Simulation summary

At the ωB97M-V//r2SCAN+rVV10 level, the etch step (*O)Si(CH3)3 + HCl(g) → *OH + SiCl(CH3)3(g) (HCl breaking the last Si-O back bond) on trimethylsilylated α-cristobalite SiO2(101) with 2.4 OSiMe3 and 2.4 OH per nm² (1.63 nm² cell) (remark: not checked against measurements) shows an adsorption energy of the reactant in the initial state, negative when bound of -0.44 eV, an overall reaction energy, separated reactants to separated products of 0.11 eV, an energy of the adsorbed product state with respect to the separated reactants of -0.41 eV and a desorption energy of the gaseous reaction product of 0.52 eV.